At the r²SCAN+rVV10 level, triclinic C₁₄H₁₈Br₂N₂Pd (P-1) shows a zz component of the N electric-field-gradient tensor in its principal axis system of -3.47 ×10²¹ V/m², a (V_xx − V_yy)/V_zz at the N site of 0.41, a N quadrupolar coupling magnitude of 1.72 MHz, a highest N NQR frequency of 1.46 MHz, a zz component of the Br electric-field-gradient tensor in its principal axis system of 38.8 ×10²¹ V/m² and a (V_xx − V_yy)/V_zz at the Br site of 0.14.
According to r²SCAN+U, tetragonal K₂SrPuF₈ (I-4m2) has a zz component of the Sr electric-field-gradient tensor in its principal axis system of 1.49 ×10²¹ V/m², a (V_xx − V_yy)/V_zz at the Sr site of 0.70, a Sr quadrupolar coupling magnitude of 11.0 MHz, a highest Sr NQR frequency of 1.75 MHz, a zz component of the F electric-field-gradient tensor in its principal axis system of 5.32 ×10²¹ V/m² and a (V_xx − V_yy)/V_zz at the F site of 0.04.